* tetragonal platinum manganese (MnPt) (space group P4/mmm, #123), (1 0 1) face, sites: 1: RPA, on RPBE's structures RPA adsorption energy of H -0.42 eV